Compound & Space group & Case & Method & Remark & Result \\
\hline
BiPd9Ca2 & No. 123 & Pt-on-Pd substitution (site 1 of 4), 1 in 18 & r²SCAN+SOC & - & density of states N(E) averaged over approximately E_F ± 0.4 eV 0.617 states/eV per atom \\
TiS & No. 187 & - & HSE & - & density of states N(E) averaged over approximately E_F ± 0.4 eV 0.128 states/eV per atom \\
(111) In2Mg6N surface & No. 225 & 5.1 Å film & r²SCAN & doubtful & density of states N(E) averaged over approximately E_F ± 0.2 eV 0.481 states/eV per atom \\
SbN2F5 & Immm & C substituting for N, 1 in 8 & r²SCAN+D3(BJ) & - & energy of substitution 4.5 eV \\
ordered BeS0.5Se0.5 & No. 115 & As-on-S substitution, 1 in 16 & HSE & - & energy of substitution 3.3 eV \\
(001) CsHS2O7 surface & No. 2 & 8.6 Å film & HISS+SOC & - & calculated direct band gap 7.875 eV \\
CuPt4Fe3 & No. 123 & - & GGA-PBEsol & - & ΔH_f -0.2 eV/atom \\
ordered Cd0.875Hg0.125S0.875Se0.125 & No. 160 & neutral Se-on-S antisite (site 6 of 7), 48-atom cell, from the pure elements & PET-MAD-S 1.6 (machine-learned potential) & - & E_f 0.1 eV \\
Cu6Pt & No. 139 & - & MEAM (force field) & doubtful: it relaxed to a cell whose proportions differ from the given one's by over 8% & mean atomic volume 12 Å³/atom \\
GaAu4Hf & - & slab model of the (100) surface, about 7 Å thick ({110} on the underlying tetragonal axes), with Ag for the outermost Au & GGA-PBEsol & - & density of states N(E) averaged over approximately E_F ± 0.2 eV 0.528 states/eV per atom \\
(110) Co4Rh surface & No. 139 & 3.6 Å film & HSE & doubtful: it includes the strain energy of another functional's geometry & surface energy per unit area 1.9 J/m2 \\
Sr2ScNbO6 & P21/c & (010) surface, 5.7 Å film & HSE & - & electron affinity 1.3 eV \\
Rh3MgB & No. 38 & neutral Mg-on-Rh antisite (14-fold site), 30-atom cell, from the pure elements & r²SCAN & - & E_f 0.7 eV \\
Sn2Zr6O & No. 128 & Ti-on-Zr substitution (13-fold site), 1 in 24 & HISS & - & density of states N(E) averaged over approximately E_F ± 0.4 eV 0.469 states/eV per atom \\
Al2YInN4 & No. 156 & under +3% of biaxial strain in the (0001) plane (on the ordered crystal's own axes) & GGA-PBEsol & - & lattice parameter a 3.472 Å; cell parameter along the c axis 10.60 Å \\
Hg2MgS3 & No. 36 & - & GGA-PBEsol & - & transverse elastic wave velocity in the polycrystal 1.648 km/s; θ_D^el 191.0 K \\